Calculated properties

Formula  Symmetry  System  Functional  Remark  Result
zincblende gallium(III) arsenide  F-43m  complex of Si at the As position and Si at the As position, charge -1, spin 1/2, about C2v symmetry, nucleus: Si with 4 Ga at 2.38 to 2.44 Å, part of the defect and with the most spin, mean of 2 alike  r2SCAN on HSE06 geometries  probably depends on the cell's size; the isotropic part lacks core polarization  isotropic ²⁹Si hyperfine coupling a -19.7 MHz; axial ²⁹Si hyperfine coupling b (A∥ = a + 2b) -17.2 MHz
amorphous indium-gallium oxide (2:1 In:Ga)  -  In atom (bonded to 6 O; 3.48 Å from the defect) at interstitial H (charge -1; as a hydroxyl; nearest metals Ga at 2.5 Å, In at 2.6 Å, In at 2.7 Å, Ga at 2.8 Å and In at 3.5 Å)  LAK on r2SCAN geometries  such values missed their lab check, which had only other elements; a learned potential made the glass; it may ionize in a larger cell; metals trap two of the electrons, and in HSE06 such forms are almost never as stable as charge +1; the sign means little, as η is near 1  quadrupole coupling C_Q of ¹¹⁵In -157 MHz
rhombohedral barium titanium oxide  -  Ag at the Ba position, each chemical potential set to the energy per atom of the pure element  rev-vdW-DF2 with HSE06 band edges  not checked against measurements  formation energy with Fermi level in mid gap 6.96 eV; most stable charge with Fermi level in mid gap -1 e
alpha-cristobalite SiO2 (101) surface carrying 4.9 × 10¹⁴ single silanols/cm²  -  band of the bend of OH bonded to In (mixed with the torsion of OH bonded to Si; the higher in wavenumber of 2 such; one mode per cell) at the reacting site after the step In-O-H* + HfCl4 → In-O-HfCl3* + HCl (earlier: InMe3 binds at O-H and loses Me as CH4, then H2O replaces the grafted group's Me with OH, releasing CH4 (twice)), 1.6 nm² surface cell  PBEsol  not checked against measurements; another conformer than in r2SCAN+rVV10; the product may have lower forms  infrared intensity (per cell, field normal to the surface) 0.0 km/mol
amorphous In-Ga-Zn oxide (In:Ga:Zn = 1:4:1)  -  Ga atom (bonded to 4 O; to 6 O without the defect; 2.00 Å from the defect) at an O vacancy (charge 0; the missing O was bonded to 3 Ga; nearest metals Ga at 1.4 Å, Ga at 1.7 Å, Ga at 2.0 Å, Ga at 3.3 Å and Ga at 3.7 Å)  r2SCAN  such values missed their lab check; a learned potential made the glass; includes a lasting rearrangement of the glass  quadrupole coupling C_Q of ⁷¹Ga -12.3 MHz; field-gradient asymmetry η 0.64
CH2 adsorbed on Ru(0001) precovered with 1.3 hfac per nm²  -  1.59 nm² cell, hfac: hexafluoroacetylacetonate  r2SCAN+rVV10//rev-vdW-DF2  the same calculation in rev-vdW-DF2 missed its lab check on clean surfaces  formation energy (against CH4(g) and H2(g)) 0.34 eV
reaction NiCp(NO)* → Ni(Cp)* + NO* on Ni/Si-terminated NiSi(111) precovered with 5.2 CH3 per nm²  -  supercell area of 1.16 nm²  harmonic transition-state theory on rev-vdW-DF2  this method missed its lab check on clean surfaces' barriers; the layer rearranges into a higher form than its reference, and a lower one may exist; may be too fast, as any rise to the separated fragments isn't counted  log10 of the reaction probability per collision from the gas (300 °C, if the layer doesn't block it) -2.1
monoclinic gallia  -  C at the O position, threefold O site with two tetrahedral Ga neighbors, charge -1, 1 unpaired electron(s), no free-carrier scattering, direction-averaged  PBEsol (partly with r2SCAN force constants) + T-matrix and Boltzmann transport  the same calculation in r2SCAN missed its lab check on dopants that give free carriers; the defect's scattering is probably a little low; leaves out scattering by the defect's spin or reorientation  lattice thermal conductivity at 300 K (1e17 defects/cm³) 17.0 W/(m K); lattice thermal conductivity at 300 K (1e18 defects/cm³) 17.0 W/(m K); lattice thermal conductivity at 300 K (1e19 defects/cm³) 16.9 W/(m K); lattice thermal conductivity at 300 K (1e20 defects/cm³) 16.0 W/(m K); lattice thermal conductivity at 300 K (1e21 defects/cm³) 12.0 W/(m K)
C-type yttrium(III) oxide  -  Ni at the Y position, on Y bonded to 6 O at 2.28 Å on average, magnetization 0 μB per cell at charge +1 and 1 μB per cell at charge 0  HSE06  a lower electronic state was found; such values missed their lab check  emission width at 0 K (electron capture at charge +1) 0.53 eV
amorphous InGaZnO4 with 6.9 OH per nm²  -  band of the bend of OH bonded to Ga and In (the lower in wavenumber of 2 such; one mode per cell) at the reacting site before the step O-MoO2Cl* + H2O → O-MoO2(OH)* + HCl (earlier: MoO2Cl2 binds at O-H and loses Cl as HCl), 1.2 nm² cell  rev-vdW-DF2  not checked against measurements; one small patch, and a learned potential made the glass  infrared intensity (per cell, field normal to the surface) 1.9 km/mol
adsorbed 6-atom Sb cluster on hydroxylated monoclinic-phase HfO2(-111) carrying 2.3 terminal and 2.3 bridging OH per nm²  -  without surface reaction  rev-vdW-DF2  the same calculation in r2SCAN+rVV10 missed its lab check  energy of the heaped or upright form less the flat-lying form -1.63 eV
Ir(EtCp)(cod) adsorbed on Ir(211) precovered with 5.5 H per nm²  -  1.82 nm² cell, cod: 1,5-cyclooctadiene  RPBE//rev-vdW-DF2  the same calculation in rev-vdW-DF2 missed its lab check on clean surfaces; an adsorbate's ring lies on the surface, and has nearly left its metal  adsorption energy (negative if bound) 0.87 eV; change in adsorption energy from the clean surface (positive if weaker) 1.48 eV
a parallel bilayer of GaSe-type AlSe on SnS2 in AbC AbbA stacking  -  sites lettered from the bottom, anions in capitals, strained to a common lattice  rev-vdW-DF2 with spin-orbit coupling  not checked against measurements  valence band maximum relative to the vacuum above (at 0.31 of the way from Γ to K) -5.981 eV; share of the valence band maximum on layer 1 from the bottom 10 %; share of the valence band maximum on layer 2 from the bottom 90 %; conduction band minimum relative to the vacuum above (at M) -5.347 eV; share of the conduction band minimum on layer 1 from the bottom 97 %; share of the conduction band minimum on layer 2 from the bottom 3 %
amorphous indium-gallium oxide (1:5 In:Ga)  -  O atom (bonded to 1 In and 2 Ga; to 1 In and 3 Ga without the defect; 2.86 Å from the defect) at an O vacancy (charge 0; the missing O was bonded to 1 In and 2 Ga; nearest metals In at 1.8 Å, Ga at 1.8 Å, Ga at 3.0 Å, Ga at 3.1 Å and Ga at 3.5 Å)  HSE06 on r2SCAN geometries  such values missed their lab check; a learned potential made the glass  quadrupole coupling C_Q of ¹⁷O 3.11 MHz
bixbyite indium sesquioxide  -  Cd at the In position, charge 0, spin 1/2, on the In site with 6 O at a mean 2.19 Å, about C2 symmetry, nucleus: O with 3 In at 2.15 to 2.20 Å and 1 Cd at 2.25 Å, 2.82 Å from the atom with the most spin, mean of 2 alike  r2SCAN on HSE06 geometries  -  quadrupole coupling eQVzz/h of ¹⁷O -0.76 MHz; net spin on the atom (in its Voronoi cell) 0.156 electrons
Zn3/Rh(111)  -  without surface reaction  r2SCAN+rVV10  this method missed its lab check; the slab's magnetism may be an artefact  energy of the heaped or upright form less the flat-lying form 1.49 eV
bare Pt(111)  -  ordered monolayer of the carboxylic acid C19H38O2 (R-COOH → RCOO* + ½ H2, R = octadecyl)  optB88-vdW on rev-vdW-DF2 geometries  not checked against measurements; a small difference, which magnifies errors  reaction energy per added molecule (on going from 3.75 to 4.28 per nm², negative if favourable) -3.0 eV; reaction energy per added molecule (on going from 4.28 to 5.00 per nm², negative if favourable) -1.9 eV
P diffusion along the coincidence interface of Ru(0001) with O-terminated α-quartz SiO2(0001)  -  13:4 coincidence cell, rotation angle 13.9°, SiO2 strained by -0.9% and -0.9%  RPBE  the same calculation in r2SCAN missed its lab check; an idealized interface  migration barrier of the pair of substitutional P and a vacancy on Ru sites (along [2-1-10]) 2.33 eV; migration barrier of the pair of substitutional P and a vacancy on Ru sites (along [01-10]) 2.33 eV; migration barrier of the P interstitial or interstitialcy (along [2-1-10]) 2.61 eV; migration barrier of the P interstitial or interstitialcy (along [01-10]) 2.61 eV
a shorted capacitor of wurtzite ZnO (0001) between Zr(0001) electrodes  -  8 cation planes thick, hcp Zr strained to fit the film, single domain  spin-polarized r2SCAN+rVV10 on geometries relaxed without spin  the same calculation in r2SCAN+rVV10 missed its lab check; an interface reacted; sensitive to the k-mesh; a band edge is near the Fermi level in r2SCAN+rVV10, so carriers may spill into the film; includes any change in the interface's bonding  change in the electron barrier on polarization switching (pointing away from the electrode minus toward it) 0.10 eV
cubic Mo (molybdenum)  Im-3m  interstitial H paired with Si substituting for Mo, 3.62 Å pair in a 108-site cell, 1 host atom common to both first shells, H–Mo coordination number 4  r2SCAN  -  change in the relaxation volume on pairing 0.0 Å³; largest displacement of a host atom 0.08 Å; Bader charge of Si -0.54 e; shortest Si-Mo distance 2.73 Å; displacement of Si off the lattice site 0.01 Å; Bader charge of H -0.52 e
gas-phase abstraction Al(N(CH3)2)3 + O → Al(CH3NCH2)(N(CH3)2)2 + OH  -  -  r2SCAN-D4//ωB97X-D3(BJ)  the same calculation in ωB97M-V missed its lab check on activation energies; the saddle lies below the separated products  activation enthalpy at 298 K (from separated reactants, triplet path) -250.7 kJ/mol
amorphous-phase GeSe  -  reaction Ge-Se + NH3 → Ge-NH2 + H-Se of one molecule with one Ge-Se bond, for one 2.51 Å Ge–Se bond selected for low product energy, attacked Ge coordinated by 3 Se, leaving Se by 2 Ge, Ge–Se–Ge angle 101°  transition-state theory on r2SCAN+rVV10  not checked against measurements; a learned potential made the glass; may be several orders of magnitude too high; the attacked bond doesn't fully break; no tunnelling or back reaction  log10 of the rate constant in s⁻¹ (once the molecule is beside the bond, 25 °C) -5.7; log10 of the rate per bond in s⁻¹ (in equilibrium with the gas at 1 bar, 25 °C) -17.7
wurtzite gallium(III) nitride  P63mc  Ta in an interstitial position, N_defect = 1e20 cm^-3, charge state +3, free-carrier scattering omitted  HSE06 (partly with r2SCAN force constants) + T-matrix and Boltzmann transport  the same calculation in r2SCAN missed its lab check on dopants that give free carriers; the defect's scattering is probably a little low; rough, as a distortion around the defect is nearly unstable  lattice thermal conductivity at 300 K (perpendicular to c) 45.7 W/(m K); lattice thermal conductivity at 300 K (along c) 38.4 W/(m K)
bare (1-102)-oriented α-Al2O3 substrate  -  ordered monolayer of the carboxylic acid C7H6O2 (R-COOH → RCOO* + H*, R = phenyl, H* on a surface anion), grafting density 2.74 molecules/nm², 2 per simulation cell  r2SCAN+rVV10 on rev-vdW-DF2 geometries  not checked against measurements  reaction energy per molecule (from the uncoated surface and the gas, negative if favourable) -3.41 eV